compound, case, theory, remark, "average back-bond ICOHP to Al before surface modification (bonds that stay intact, surface Al that receives 1 added Br) [eV]", post-modification mean ICOHP of surviving Al-Al back bonds at surface Al bonded to 1 added Br [eV]
"initially bare Al(100), after adsorbing 9.4 Br per nm²", 1.27 nm² cell, r2SCAN+rVV10, "a rebuilt layer, which a real surface needn't reach; from a provisional projection", -1.96, -2.17